{"compound": "ZrCo3B2", "space_group": "R-3m", "system": "Hf substituting for Zr (site 1 of 2), 1 in 6", "method": "r²SCAN", "substitutional energy [eV]": -0.12}
{"compound": "rock-salt GaN", "space_group": "Fm-3m", "system": "Sc substituting for Ga, 1 in 16", "method": "r²SCAN", "substitutional energy [eV]": -3.84}
{"compound": "Ca2Pd4SnSi3", "space_group": "P-4m2", "system": "As substituting for Sn, 1 in 4", "method": "PET-OMAD-S (machine-learned potential)", "substitutional energy [eV]": -0.12}
{"compound": "Cu2HgSnSSe3", "space_group": "Cm", "system": "Ge_Sn defect, 1 in 4", "method": "BEEF-vdW", "remark": "doubtful: it includes the strain energy of another functional's geometry", "substitutional energy [eV]": 0.26}